Relaxed structures from a DFT study of interstitial H in amorphous In-Si-Zn oxide (In:Si:Zn = 3:1:2)

They can include metastable forms and reference structures, such as a clean host or a free molecule. Learned potentials proposed many of the starting structures, and made any amorphous part.

A periodic cell (HIn30O85Si10Zn20, charge +1), relaxed in r2SCAN:
146
Lattice="12.3342 0 0 0 12.3342 0 0 0 12.3342" pbc="T T T"
O 5.221 4.88 0.519
In 7.079 4.108 0.64
O 8.563 5.534 0.73
Zn 1.732 6.648 0.812
O 2.274 8.496 0.75
O 6.012 11.221 1.065
O 11.141 0.121 1.232
Zn 8.163 7.368 1.249
Zn 0.299 11.219 1.193
In 11.208 2.294 1.253
Zn 5.737 9.335 1.275
In 3.884 11.728 1.343
O 2.683 2.664 1.408
O 11.021 4.489 1.47
O 10.28 7.567 1.451
O 7.09 1.367 1.725
In 3.613 4.472 1.769
O 12.333 9.294 2.038
O 1.906 11.737 2.082
O 7.008 8.42 2.336
O 1.892 5.55 2.372
O 4.142 9.713 2.484
Zn 1.778 1.451 2.602
Si 11.253 8.174 2.603
O 9.598 1.9 2.685
O 7.665 3.709 2.674
Zn 9.27 4.957 2.685
O 8.513 11.187 2.734
Si 7.966 2.118 2.845
In 2.044 9.477 2.769
Zn 10.117 12.09 2.837
O 0.062 2.525 2.925
In 6.574 11.987 3.046
In 12.318 4.846 3.136
O 4.563 0.145 3.209
O 12.033 6.998 3.406
O 8.473 6.488 3.59
In 8.307 9.379 3.623
O 4.242 4.951 3.711
O 10.375 8.947 3.792
O 7.53 1.332 4.183
O 10.419 4.316 4.224
O 2.886 7.971 4.235
In 4.955 8.804 4.192
Zn 2.645 5.972 4.317
O 6.536 10.3 4.447
O 2.063 1.207 4.47
O 10.898 0.006 4.586
In 10.854 2.215 4.558
O 1.594 10.614 4.627
O 5.963 7.066 4.724
H 0.479 7.534 4.804
Si 7.559 6.813 4.862
In 3.381 12.007 4.858
O 0.954 4.752 4.984
Zn 0.515 12.29 5.149
In 5.44 4.722 5.348
O 8.324 8.134 5.532
In 1.853 2.98 5.689
In 10.661 8.119 5.71
O 4.139 10.175 5.719
O 3.955 3.074 5.805
O 0.489 7.844 5.756
O 0.024 1.915 5.914
O 7.567 5.505 5.882
In 2.275 9.071 5.967
O 5.018 0.572 6.055
Zn 7.841 1.556 6.086
In 9.536 4.722 6.082
O 9.501 2.584 6.239
Zn 9.894 11.723 6.174
O 6.412 2.918 6.282
In 6.09 11.142 6.34
O 2.7 5.691 6.401
Si 5.012 2.119 6.582
Zn 0.657 5.926 6.685
O 10.829 6.292 6.726
O 8 12.02 6.7
O 10.088 9.749 6.859
O 2.033 12.31 6.953
O 5.208 5.716 7.244
O 6.217 9.455 7.48
O 11.278 12.15 7.496
Si 3.66 6.148 7.6
O 3.426 7.783 7.607
In 8.212 9.112 7.641
O 1.655 2.916 7.807
O 1.619 9.843 7.807
In 0.291 1.339 7.906
O 4.726 2.149 8.166
Zn 9.498 2.738 8.231
O 9.086 4.678 8.191
Si 2.247 11.303 8.195
In 7.118 5.704 8.362
O 8.443 7.282 8.508
O 0.484 6.448 8.668
In 4.565 9.065 8.725
O 3.757 11.054 8.749
Zn 3.181 3.238 8.788
In 10.893 10.644 8.817
In 10.422 6.351 8.928
O 11.296 2.557 9.037
O 3.237 5.402 9.008
Zn 1.261 8.32 9.046
O 8.179 1.707 9.118
O 8.818 10.293 9.333
O 1.366 12.006 9.414
O 11.828 8.962 9.476
Zn 7.897 12.015 9.531
In 6.128 2.402 9.719
O 6.314 4.485 9.777
O 5.563 7.101 9.957
O 6.103 0.267 10.087
O 2.796 8.46 10.343
O 5.783 9.684 10.301
Si 11.628 3.288 10.446
O 11.073 4.825 10.413
In 1.307 5.526 10.365
O 11.326 12.054 10.424
O 4.004 3.136 10.53
Zn 4.522 11.569 10.552
O 0.884 3.443 10.789
In 4.601 5.253 10.807
O 10.063 7.295 10.783
Zn 8.967 1.918 10.935
Zn 8.874 8.908 10.862
Si 0.552 11.927 10.87
Si 5.95 8.253 11.046
O 8.512 0.107 11.464
O 10.7 2.524 11.585
O 7.213 2.578 11.633
In 11.75 8.717 11.575
O 0.668 10.528 11.706
O 1.093 0.811 11.77
In 2.717 2.103 11.762
O 7.349 8.14 11.823
Si 3.214 8.947 11.843
O 2.776 5.54 11.852
O 0.224 6.78 11.902
O 3.502 10.53 11.89
O 4.325 0.726 12.091
O 10.09 9.777 12.088
Zn 10.104 11.642 12.054
In 6.574 0.524 12.21
O 4.736 8.232 12.199
In 10.558 5.891 12.28

A periodic cell (HIn30O85Si10Zn20, charge +1), relaxed in HSE06:
146
Lattice="12.3342 0 0 0 12.3342 0 0 0 12.3342" pbc="T T T"
O 5.198 4.839 0.539
In 7.081 4.135 0.598
O 8.561 5.545 0.672
O 2.28 8.482 0.748
Zn 1.741 6.627 0.8
O 6.025 11.215 1.076
O 11.159 0.142 1.239
Zn 0.314 11.223 1.193
In 11.197 2.319 1.267
Zn 8.17 7.352 1.285
Zn 5.745 9.323 1.25
O 2.712 2.652 1.429
O 10.311 7.572 1.444
In 3.903 11.703 1.361
O 11.019 4.511 1.483
O 7.137 1.324 1.716
In 3.642 4.437 1.836
O 0.015 9.305 2.07
O 1.925 11.749 2.073
O 7.034 8.463 2.326
O 1.919 5.526 2.37
O 4.143 9.698 2.475
Zn 1.773 1.449 2.617
O 7.687 3.7 2.602
Si 11.275 8.169 2.604
O 9.614 1.912 2.707
Zn 9.289 4.945 2.673
Si 7.979 2.119 2.822
In 2.055 9.466 2.761
O 8.543 11.203 2.799
O 0.061 2.545 2.922
Zn 10.145 12.113 2.852
In 6.598 11.986 3.039
In 0.002 4.85 3.147
O 4.585 0.114 3.219
O 12.065 6.993 3.391
O 8.439 6.503 3.483
In 8.321 9.383 3.628
O 4.267 4.927 3.753
O 10.382 8.912 3.797
O 7.508 1.37 4.163
O 10.428 4.334 4.243
O 2.888 7.981 4.232
In 4.957 8.831 4.19
Zn 2.671 5.974 4.33
O 6.542 10.307 4.437
O 2.073 1.212 4.486
O 10.922 0.035 4.602
In 10.866 2.241 4.574
O 1.619 10.614 4.607
O 5.959 7.102 4.68
Si 7.544 6.808 4.775
H 0.461 7.528 4.798
In 3.386 12.005 4.849
O 0.976 4.745 4.996
Zn 0.531 12.296 5.178
In 5.467 4.696 5.376
O 8.334 8.092 5.491
In 1.851 2.97 5.714
O 7.55 5.463 5.73
O 0.475 7.84 5.746
In 10.651 8.113 5.72
O 4.144 10.177 5.714
O 0.021 1.932 5.929
O 3.943 3.074 5.851
In 2.271 9.078 5.939
O 4.996 0.567 6.073
Zn 7.845 1.578 6.055
In 9.496 4.738 6.081
O 9.499 2.612 6.242
Zn 9.901 11.726 6.174
O 6.395 2.901 6.293
In 6.115 11.168 6.302
O 2.724 5.718 6.408
Si 5.001 2.108 6.605
Zn 0.675 5.935 6.693
O 10.794 6.297 6.746
O 8.005 12.045 6.656
O 10.065 9.736 6.855
O 1.996 12.293 6.936
O 5.242 5.719 7.253
O 6.238 9.519 7.476
O 11.272 12.143 7.512
Si 3.691 6.152 7.607
O 3.473 7.783 7.618
In 8.206 9.105 7.637
O 1.649 2.878 7.822
O 1.651 9.824 7.782
In 0.248 1.354 7.919
O 4.737 2.137 8.19
Zn 9.453 2.768 8.236
O 9.005 4.702 8.174
Si 2.225 11.301 8.178
In 7.06 5.738 8.484
O 8.403 7.287 8.507
O 0.486 6.447 8.671
In 4.56 9.126 8.675
Zn 3.182 3.231 8.789
In 10.877 10.653 8.831
O 3.733 11.081 8.751
In 10.365 6.333 8.924
O 11.255 2.569 9.047
O 3.26 5.381 8.994
Zn 1.267 8.322 9.04
O 8.167 1.709 9.14
O 8.817 10.291 9.322
O 1.335 11.984 9.391
O 11.856 9.008 9.474
Zn 7.898 12.012 9.558
In 6.129 2.375 9.738
O 6.293 4.445 9.833
O 5.604 7.024 9.985
O 6.099 0.251 10.115
O 2.791 8.467 10.343
O 5.758 9.631 10.265
O 10.962 4.82 10.409
In 1.305 5.534 10.352
O 11.326 12.06 10.428
O 3.973 3.111 10.546
Si 11.58 3.313 10.45
Zn 4.499 11.571 10.563
O 0.822 3.5 10.784
In 4.574 5.215 10.831
O 10.074 7.313 10.756
Zn 8.871 8.916 10.883
Si 0.552 11.929 10.859
Zn 8.954 1.91 10.959
Si 5.941 8.219 11.032
O 8.512 0.094 11.477
In 11.755 8.719 11.546
O 10.688 2.532 11.606
O 1.118 0.821 11.724
O 7.198 2.562 11.653
O 0.666 10.541 11.707
In 2.749 2.075 11.801
O 2.763 5.56 11.812
O 7.333 8.162 11.824
Si 3.217 8.933 11.839
O 0.214 6.782 11.889
O 3.521 10.511 11.906
O 4.334 0.702 12.117
O 10.115 9.781 12.077
Zn 10.121 11.648 12.064
In 6.577 0.508 12.22
O 4.733 8.209 12.186
In 10.557 5.911 12.272

A periodic cell (HIn30O85Si10Zn20, charge -1), relaxed in r2SCAN:
146
Lattice="12.3342 0 0 0 12.3342 0 0 0 12.3342" pbc="T T T"
In 7.086 4.081 0.562
O 5.214 4.826 0.564
O 8.515 5.561 0.628
O 2.268 8.554 0.699
Zn 1.658 6.744 0.774
Zn 0.296 11.234 1.116
O 5.999 11.313 1.111
O 11.109 0.109 1.216
In 11.185 2.312 1.271
Zn 5.762 9.434 1.252
O 2.557 2.688 1.393
Zn 8.12 7.348 1.362
O 10.286 7.511 1.435
In 3.861 11.774 1.37
O 10.971 4.511 1.456
In 3.463 4.517 1.679
O 7.049 1.408 1.765
O 1.855 11.807 2.049
O 12.325 9.273 2.056
O 1.704 5.626 2.306
O 6.937 8.495 2.381
O 4.107 9.76 2.428
O 7.684 3.75 2.596
Zn 9.258 4.971 2.63
Si 11.173 8.206 2.604
Zn 1.74 1.507 2.702
O 9.563 1.891 2.716
In 2.023 9.529 2.729
Zn 10.064 12.113 2.795
Si 7.938 2.174 2.869
O 0.021 2.56 2.931
O 8.43 11.281 2.912
In 6.5 12.075 3.132
In 12.216 4.928 3.187
O 4.49 0.151 3.257
O 8.327 6.5 3.407
O 11.841 7.083 3.6
O 3.969 4.89 3.658
O 10.243 9.023 3.692
In 8.223 9.419 3.72
In 4.918 8.864 4.136
O 7.412 1.509 4.243
O 10.372 4.331 4.196
Zn 2.485 6.107 4.207
O 2.846 8.025 4.15
O 2.319 1.572 4.485
O 6.448 10.337 4.48
O 10.837 0.014 4.574
In 10.919 2.199 4.581
O 5.807 6.999 4.593
O 1.705 10.694 4.583
Si 7.432 6.751 4.721
O 1.004 4.933 4.987
In 3.285 12.162 4.961
In 5.137 4.994 5.35
H 11.993 9.812 5.403
Zn 0.07 11.418 5.39
O 8.099 8.059 5.459
O 7.434 5.367 5.627
In 11.11 8.192 5.58
In 2.054 3.209 5.696
O 4.098 10.19 5.713
O 0.041 2.416 5.943
O 4.329 3.122 5.944
In 2.288 9.065 5.931
In 9.426 4.728 6.024
Zn 9.774 11.576 6.05
O 5.039 0.556 6.117
Zn 7.903 1.45 6.123
O 9.506 2.568 6.208
O 3.092 5.537 6.292
O 0.732 7.761 6.415
In 5.998 11.075 6.412
Zn 0.462 5.825 6.644
O 10.726 6.334 6.628
O 7.972 11.893 6.64
Si 5.114 2.022 6.841
O 9.967 9.668 6.78
O 2.117 0.065 6.959
O 6.639 2.511 7.122
O 11.491 12.032 7.212
O 5.348 5.846 7.376
In 8.148 8.979 7.539
O 6.144 9.388 7.54
Si 3.75 6.157 7.629
O 3.414 7.757 7.596
In 0.369 1.415 7.69
O 1.739 3.017 7.774
O 1.736 9.925 7.801
O 9.03 4.633 8.134
Zn 9.567 2.705 8.186
Si 2.314 11.38 8.199
O 4.538 1.93 8.355
Zn 0.934 8.16 8.385
In 7.097 5.687 8.552
O 8.423 7.235 8.553
In 10.84 10.631 8.637
O 0.347 6.202 8.666
In 4.439 9.077 8.813
O 3.823 11.139 8.769
Zn 3.166 3.206 8.89
In 10.389 6.266 8.867
O 11.369 2.498 9.01
O 3.254 5.446 9.027
O 8.419 1.532 9.16
O 11.811 8.966 9.297
O 8.825 10.201 9.283
O 1.4 12.081 9.384
In 6.384 2.292 9.457
Zn 7.925 11.859 9.648
O 6.278 4.329 9.81
O 6.169 0.239 10.1
O 5.696 6.94 10.13
O 2.936 8.462 10.344
O 5.825 9.587 10.292
O 11.284 11.986 10.279
Si 11.598 3.267 10.427
O 10.845 4.712 10.411
In 1.39 5.54 10.354
O 3.826 3.221 10.643
Zn 4.501 11.669 10.563
O 10.115 7.291 10.699
O 0.824 3.522 10.81
Zn 8.908 8.861 10.832
Si 0.506 11.935 10.769
In 4.609 5.189 10.873
Zn 9.051 1.791 10.985
Si 6.009 8.204 11.105
In 11.827 8.703 11.372
O 8.5 0.008 11.561
O 10.764 2.419 11.586
O 7.297 2.531 11.582
O 0.66 10.546 11.623
O 0.972 0.816 11.716
In 2.61 2.078 11.78
O 0.218 6.765 11.797
Si 3.291 8.964 11.837
O 2.79 5.595 11.93
O 7.409 8.189 11.899
O 3.566 10.554 11.9
O 10.183 9.713 12.035
Zn 10.141 11.568 12.023
O 4.287 0.758 12.083
In 6.557 0.586 12.228
In 10.519 5.903 12.23
O 4.793 8.241 12.263

A periodic cell (HIn30O85Si10Zn20, charge -1), relaxed in HSE06:
146
Lattice="12.3342 0 0 0 12.3342 0 0 0 12.3342" pbc="T T T"
In 7.087 4.102 0.55
O 5.196 4.783 0.556
O 8.522 5.562 0.609
O 2.286 8.554 0.698
Zn 1.67 6.74 0.763
Zn 0.311 11.245 1.116
O 6.008 11.316 1.107
O 11.115 0.115 1.222
In 11.169 2.325 1.282
Zn 5.778 9.429 1.251
O 2.56 2.698 1.396
Zn 8.141 7.352 1.353
O 10.311 7.51 1.442
In 3.879 11.76 1.381
O 10.978 4.523 1.466
In 3.473 4.507 1.703
O 7.071 1.385 1.761
O 1.876 11.806 2.043
O 0.007 9.266 2.089
O 1.717 5.617 2.306
O 6.973 8.506 2.37
O 4.114 9.746 2.431
O 7.696 3.741 2.559
Zn 9.266 4.97 2.632
Si 11.191 8.194 2.62
Zn 1.736 1.511 2.7
O 9.568 1.898 2.723
In 2.036 9.523 2.731
Zn 10.078 12.12 2.813
Si 7.941 2.173 2.856
O 0.013 2.563 2.927
O 8.45 11.276 2.946
In 6.523 12.066 3.116
In 12.23 4.928 3.194
O 4.516 0.119 3.26
O 8.323 6.497 3.393
O 11.852 7.068 3.609
O 4.002 4.897 3.655
O 10.249 8.994 3.709
In 8.232 9.411 3.721
In 4.913 8.87 4.143
O 7.405 1.523 4.225
O 10.386 4.338 4.21
Zn 2.507 6.096 4.218
O 2.844 8.032 4.154
O 2.362 1.564 4.468
O 6.449 10.329 4.46
O 10.85 0.029 4.586
In 10.913 2.212 4.586
O 5.799 7.009 4.573
O 1.715 10.688 4.577
Si 7.418 6.753 4.695
In 3.296 12.147 4.947
O 1.018 4.899 5.003
In 5.138 4.997 5.359
O 8.08 8.053 5.448
H 11.997 9.827 5.449
Zn 0.095 11.452 5.406
O 7.42 5.358 5.58
In 11.113 8.204 5.592
In 2.033 3.157 5.695
O 4.104 10.189 5.706
O 0.056 2.324 5.922
In 2.29 9.069 5.923
O 4.319 3.132 5.963
In 9.403 4.75 6.017
O 5.02 0.553 6.126
Zn 7.902 1.471 6.098
Zn 9.785 11.568 6.055
O 9.505 2.6 6.205
O 3.135 5.584 6.271
O 0.734 7.763 6.409
In 6.021 11.092 6.37
Zn 0.45 5.83 6.639
O 10.716 6.34 6.631
O 7.975 11.914 6.594
Si 5.104 2.02 6.842
O 9.951 9.652 6.789
O 2.083 0.047 6.945
O 6.63 2.495 7.118
O 11.466 12.031 7.244
O 5.372 5.853 7.384
In 8.135 8.968 7.541
O 6.157 9.451 7.545
Si 3.776 6.178 7.624
O 3.455 7.775 7.601
In 0.341 1.409 7.712
O 1.721 2.991 7.759
O 1.757 9.911 7.793
O 9.006 4.652 8.123
Zn 9.547 2.724 8.186
Si 2.292 11.377 8.19
O 4.541 1.934 8.358
Zn 0.905 8.164 8.37
In 7.078 5.692 8.606
O 8.402 7.232 8.557
O 0.328 6.204 8.676
In 10.82 10.634 8.651
In 4.432 9.123 8.803
O 3.791 11.163 8.788
Zn 3.167 3.224 8.854
In 10.366 6.254 8.868
O 11.349 2.508 9.02
O 3.254 5.444 8.998
O 8.411 1.541 9.168
O 11.824 9.003 9.306
O 8.819 10.204 9.276
In 6.391 2.276 9.441
O 1.36 12.069 9.363
Zn 7.918 11.856 9.674
O 6.25 4.294 9.802
O 6.16 0.245 10.122
O 5.72 6.87 10.182
In 1.383 5.544 10.349
O 2.963 8.481 10.347
O 5.835 9.526 10.266
O 11.273 11.985 10.292
Si 11.572 3.281 10.435
O 10.793 4.708 10.416
O 3.757 3.223 10.633
Zn 4.463 11.714 10.571
O 10.126 7.288 10.686
O 0.788 3.555 10.809
Zn 8.908 8.855 10.83
Si 0.495 11.933 10.765
In 4.587 5.153 10.876
Zn 9.035 1.797 10.997
Si 6.009 8.168 11.107
In 11.824 8.705 11.361
O 8.495 0.011 11.57
O 10.755 2.43 11.602
O 7.287 2.538 11.597
O 0.652 10.552 11.624
O 0.987 0.816 11.689
In 2.611 2.073 11.8
O 0.214 6.776 11.794
Si 3.312 8.965 11.84
O 2.783 5.605 11.902
O 7.409 8.184 11.895
O 3.592 10.551 11.913
O 10.189 9.709 12.024
Zn 10.138 11.566 12.033
O 4.28 0.762 12.105
In 6.554 0.593 12.232
In 10.526 5.911 12.23
O 4.805 8.235 12.268

A periodic cell (In30O85Si10Zn20), relaxed in r2SCAN:
145
Lattice="12.3342 0 0 0 12.3342 0 0 0 12.3342" pbc="T T T"
In 7.076 4.075 0.59
O 5.213 4.84 0.553
O 8.508 5.55 0.634
O 2.283 8.585 0.654
Zn 1.641 6.796 0.824
Zn 0.535 11.702 0.937
O 6.05 11.281 1.094
O 11.152 0.181 1.187
In 11.153 2.373 1.288
Zn 8.109 7.341 1.321
Zn 5.776 9.406 1.259
O 2.541 2.774 1.355
In 3.941 11.762 1.372
O 10.956 4.535 1.486
O 10.224 7.505 1.489
In 3.459 4.598 1.673
O 7.073 1.387 1.785
O 0.065 8.989 2.042
O 1.954 11.843 2.121
O 1.677 5.665 2.358
O 6.962 8.468 2.375
O 4.086 9.742 2.422
O 7.688 3.735 2.622
Zn 1.794 1.619 2.691
O 9.582 1.883 2.711
Zn 9.256 4.971 2.651
Si 11.175 8.115 2.655
In 1.973 9.564 2.706
O 8.494 11.22 2.847
Zn 10.123 12.075 2.756
Si 7.959 2.159 2.888
O 0.033 2.572 2.946
In 6.585 12.028 3.12
In 12.213 4.877 3.224
O 4.583 0.094 3.261
O 8.354 6.489 3.447
O 3.975 4.951 3.659
O 11.673 6.943 3.701
In 8.278 9.38 3.69
O 10.355 9.061 3.761
In 4.897 8.864 4.136
O 10.354 4.26 4.241
Zn 2.464 6.11 4.244
O 2.801 8.053 4.172
O 7.49 1.466 4.269
O 2.545 1.616 4.392
O 6.492 10.289 4.473
O 10.831 12.319 4.538
In 10.898 2.175 4.588
O 5.851 7.048 4.64
O 1.519 10.723 4.631
Si 7.466 6.752 4.757
In 3.336 12.133 4.918
O 0.959 4.819 5.055
In 5.136 5.033 5.355
Zn 0.311 12.076 5.39
O 8.229 8.035 5.476
In 10.915 8.008 5.578
In 2.089 3.124 5.679
O 7.426 5.371 5.667
O 4.07 10.208 5.677
O 0.229 1.8 5.753
In 2.212 9.118 5.912
O 4.362 3.155 5.961
Zn 9.869 11.535 6.031
O 5.069 0.557 6.108
In 9.385 4.664 6.065
Zn 7.96 1.383 6.164
O 9.587 2.52 6.279
O 3.035 5.584 6.285
O 0.557 7.894 6.357
In 6.021 11.072 6.382
O 8.038 11.804 6.635
Zn 0.502 5.873 6.658
O 10.735 6.204 6.684
O 10.113 9.624 6.746
Si 5.146 2.025 6.832
O 2.178 0.08 6.904
O 6.681 2.469 7.125
O 11.499 12.036 7.245
O 5.308 5.897 7.367
In 8.196 9.042 7.528
O 6.162 9.371 7.491
Si 3.708 6.194 7.62
O 3.344 7.791 7.585
O 1.662 3.046 7.725
In 0.34 1.418 7.797
O 1.712 9.97 7.795
O 8.98 4.631 8.176
Si 2.351 11.406 8.153
O 4.526 1.962 8.331
Zn 9.523 2.731 8.256
Zn 0.927 8.203 8.391
O 8.439 7.265 8.507
In 7.071 5.743 8.555
In 10.9 10.616 8.643
O 0.385 6.263 8.659
O 3.842 11.144 8.746
Zn 3.14 3.252 8.826
In 4.457 9.079 8.777
In 10.374 6.264 8.89
O 11.36 2.557 9.01
O 3.232 5.461 9.015
O 8.405 1.531 9.188
O 8.87 10.221 9.254
O 1.432 12.171 9.321
O 11.875 9.01 9.399
In 6.361 2.311 9.473
Zn 7.959 11.88 9.645
O 6.266 4.353 9.794
O 6.187 0.248 10.101
O 5.702 6.969 10.098
O 2.969 8.489 10.315
O 5.844 9.613 10.255
O 11.324 12.039 10.251
Si 11.617 3.305 10.438
O 10.872 4.749 10.427
In 1.388 5.59 10.377
O 3.827 3.248 10.583
Zn 4.553 11.646 10.552
O 10.121 7.306 10.705
Si 0.545 11.958 10.704
O 0.851 3.541 10.784
Zn 8.952 8.884 10.828
In 4.607 5.212 10.864
Zn 9.058 1.814 11.007
Si 6.031 8.233 11.074
In 11.889 8.749 11.478
O 8.537 0.017 11.561
O 10.787 2.444 11.585
O 7.296 2.54 11.594
O 0.712 10.607 11.605
O 1.043 0.804 11.709
In 2.682 2.109 11.772
O 0.212 6.776 11.837
Si 3.316 8.986 11.809
O 7.43 8.208 11.867
O 3.59 10.58 11.887
O 2.796 5.636 11.952
O 10.205 9.737 12.046
Zn 10.185 11.587 12.025
O 4.329 0.781 12.108
In 6.591 0.581 12.232
In 10.507 5.934 12.246
O 4.819 8.264 12.236

A periodic cell (HIn30O85Si10Zn20, charge +1), relaxed in r2SCAN:
146
Lattice="12.3342 0 0 0 12.3342 0 0 0 12.3342" pbc="T T T"
O 5.224 4.866 0.529
In 7.094 4.126 0.597
O 8.526 5.59 0.709
O 2.288 8.505 0.724
Zn 1.727 6.669 0.827
Zn 0.297 11.22 1.085
O 6.018 11.236 1.112
O 11.169 0.147 1.194
In 11.209 2.332 1.237
Zn 5.752 9.357 1.26
In 3.91 11.767 1.349
O 2.685 2.635 1.398
Zn 8.122 7.385 1.433
O 10.997 4.528 1.455
O 10.252 7.587 1.508
O 7.089 1.355 1.742
In 3.592 4.461 1.733
O 12.327 9.313 1.999
O 1.903 11.729 2.017
O 1.855 5.505 2.352
O 6.961 8.567 2.504
Zn 1.748 1.46 2.594
O 7.666 3.715 2.638
Si 11.262 8.21 2.612
O 4.129 9.61 2.554
O 9.606 1.915 2.66
Zn 9.261 4.956 2.651
In 2.023 9.579 2.696
O 8.534 11.209 2.716
Si 7.977 2.134 2.833
Zn 10.138 12.12 2.787
O 0.048 2.549 2.919
In 12.28 4.871 3.138
In 6.598 12.022 3.088
O 4.56 0.089 3.243
O 8.361 6.512 3.43
O 12.037 7.053 3.476
O 4.242 4.889 3.695
In 8.399 9.473 3.743
O 10.439 8.996 3.834
H 1.265 7.556 3.996
O 2.229 7.817 4.089
O 7.559 1.369 4.191
O 10.399 4.335 4.199
In 5.229 8.926 4.156
Zn 2.633 5.774 4.343
O 2.044 1.185 4.443
O 10.87 0.024 4.562
In 10.85 2.231 4.553
O 6.653 10.452 4.59
O 1.568 10.621 4.612
O 5.886 7.053 4.691
Si 7.5 6.808 4.757
In 3.362 11.989 4.895
O 0.937 4.702 4.987
Zn 0.48 12.28 5.169
In 5.457 4.671 5.339
O 8.256 8.099 5.466
O 4.128 10.062 5.616
In 1.853 2.923 5.698
O 7.531 5.452 5.698
In 10.931 8.138 5.702
O 3.956 3.03 5.801
O 0.015 1.892 5.918
In 2.261 9.07 5.934
O 5.017 0.543 6.076
Zn 7.855 1.564 6.104
In 9.487 4.746 6.052
Zn 9.875 11.718 6.142
O 9.509 2.608 6.23
O 6.406 2.886 6.308
O 2.739 5.625 6.386
O 0.565 7.922 6.38
In 6.084 11.168 6.499
Si 5.006 2.093 6.606
Zn 0.644 5.893 6.636
O 10.787 6.283 6.678
O 10.044 9.74 6.766
O 8.017 12.062 6.795
O 2.16 12.31 6.89
O 5.241 5.655 7.256
O 11.358 12.1 7.403
O 3.495 7.751 7.533
O 6.179 9.43 7.529
Si 3.692 6.127 7.577
In 8.197 9.053 7.571
O 1.657 2.882 7.809
O 1.79 9.878 7.848
In 0.251 1.355 7.931
O 4.712 2.133 8.187
Zn 9.462 2.779 8.223
O 9.006 4.692 8.151
Si 2.352 11.358 8.176
Zn 0.886 8.215 8.418
In 7.07 5.726 8.463
O 8.42 7.27 8.514
O 0.378 6.289 8.677
O 3.866 11.132 8.742
Zn 3.17 3.248 8.794
In 4.457 9.045 8.807
In 10.824 10.669 8.759
In 10.378 6.311 8.91
O 11.266 2.602 9.021
O 3.251 5.416 9.006
O 8.177 1.717 9.115
O 11.756 8.97 9.344
O 8.791 10.27 9.289
O 1.431 12.102 9.348
Zn 7.904 12.011 9.479
In 6.122 2.38 9.738
O 6.316 4.448 9.845
O 5.671 7.044 10.037
O 6.133 0.256 10.1
O 2.938 8.447 10.345
O 5.801 9.65 10.318
O 11.366 12.083 10.327
Si 11.578 3.332 10.444
O 10.884 4.803 10.445
In 1.348 5.581 10.372
O 3.985 3.147 10.535
Zn 4.568 11.548 10.578
O 10.085 7.337 10.749
O 0.824 3.526 10.782
In 4.602 5.258 10.832
Si 0.59 11.955 10.784
Zn 8.975 1.907 10.921
Zn 8.901 8.934 10.889
Si 6.009 8.245 11.092
O 8.541 0.079 11.433
In 11.839 8.72 11.425
O 7.233 2.549 11.648
O 10.712 2.48 11.573
O 0.721 10.546 11.599
O 1.101 0.823 11.722
In 2.732 2.086 11.753
Si 3.283 8.93 11.845
O 2.788 5.545 11.885
O 0.225 6.785 11.891
O 7.387 8.217 11.931
O 3.573 10.519 11.939
O 10.211 9.8 12.018
Zn 10.161 11.664 11.998
O 4.359 0.736 12.089
In 6.623 0.5 12.22
In 10.515 5.959 12.277
O 4.796 8.209 12.255
